First-principles data

When an interstitial Rh atom (Rhᵢ) in m-hafnium oxide (charge 0, spin 1/2, about C1 symmetry, nucleus: Hf with 7 O at 2.04 to 2.24 Å, 4.05 Å from the atom with the most spin) is calculated with PBEsol on HSE06 geometries (remark: hardly checked against measurements for such a metal; this charge is never the stable one; the isotropic part lacks core polarization), the isotropic hyperfine coupling constant of ¹⁷⁷Hf is 5.56 MHz and the axial part (A∥ − A_iso)/2 of the ¹⁷⁷Hf hyperfine tensor is 0.99 MHz.